crystal  symmetry  system  theory  remark  result
β-silicon carbide  -  iron replacing silicon, 3C polytype, charge -1, spin 5/2, about Td symmetry, nucleus: Si with 4 C at 1.85 to 1.89 Å, 3.08 Å from the atom with the most spin, mean of 12 alike  HSE06  -  atomic spin population (Voronoi partitioning) 0.020 electrons; s-projected spin magnetization within the atom's PAW sphere 0.002 electrons; atomic p spin population ρ_p (PAW sphere) 0.004 electrons; N_d↑ − N_d↓ in the atom's PAW sphere 0.006 electrons
β-Si3N4  P63/m  Si on N's site next to Si on N's site, charge +1, spin 1/2, on the N site with 3 Si at a mean 1.73 Å and the N site with 3 Si at a mean 1.73 Å, about C3 symmetry, nucleus: Si with 4 Si at 2.20 to 2.43 Å, part of the defect, 2.43 Å from the atom with the most spin  r2SCAN on HSE06 geometries  this charge is never the stable one  atomic spin population (Voronoi partitioning) 0.299 electrons
monoclinic HfO2  P21/c  F on O's site next to La on Hf's site, charge +1, spin 1/2, on the O site with 3 Hf at a mean 2.08 Å, about C1 symmetry, nucleus: Hf with 7 O at 2.03 to 2.23 Å, 3.11 Å from the atom with the most spin  PBEsol on HSE06 geometries  -  atomic spin population (Voronoi partitioning) -0.003 electrons
α-aluminum oxide  R-3c, #167  complex formed by an oxygen interstitial and hafnium replacing aluminum, charge +2, spin 1/2, about C1 symmetry, nucleus: Hf with 7 O at 1.98 to 2.45 Å, part of the defect, 2.45 Å from the atom with the most spin  r2SCAN on HSE06 geometries  -  atomic spin population (Voronoi partitioning) -0.003 electrons